Calculated properties

Within rev-vdW-DF2, solid Mo(C9H14Si)(CO)3 (C9H14Si has SMILES C[Si](C)(C)c1ccccc1) (molecular crystal, SG P-1, 2 f.u./primitive cell) is found to have a mean Mo-C bond length of 2.249 Å, a shortest intermolecular O-H contact of 2.44 Å, a shortest intermolecular C-H contact of 2.79 Å, a shortest intermolecular O-C contact of 3.10 Å and a shortest intermolecular Mo-O contact of 4.31 Å.